Calculated properties

RPBE run on C at the bcc Mo Σ13 (510)[001] symmetric tilt boundary, one segregated atom for every 0.76 nm² of boundary (remark: only its sign in r2SCAN was checked against measurements) finished: free-surface minus interface segregation energy per solute atom (Rice-Wang, negative = embrittling), with the solute at its as-cleaved surface site = -0.13 eV
DFT (PBEsol) run on S at the Σ5 symmetric tilt grain boundary on the (310) plane with [001] tilt axis in fcc Cu, one segregated atom for every 0.81 nm² of boundary (remark: only its sign in r2SCAN was checked against measurements) finished: free-surface minus interface segregation energy per solute atom (Rice-Wang, negative = embrittling), with the most stable site on either fracture surface = -1.55 eV